Crystal, System, Theory, Remark, "Cation interlayer distance d_13,14, counted from the positive polar face [Å]", "Cation interlayer distance d_14,15, counted from the positive polar face [Å]", "Cation interlayer distance d_15,16, counted from the positive polar face [Å]"
"slab model of the orthorhombic Pca21 Hf0.5Zr0.5O2 (101) surface (free-standing, 16 cation layers)", "polar c axis, layer-by-layer Hf/Zr ordering, no adsorbates", r²SCAN+rVV10, not checked against measurements; it may have no barrier to the lower form; only metastable, 1.876, 1.936, 1.607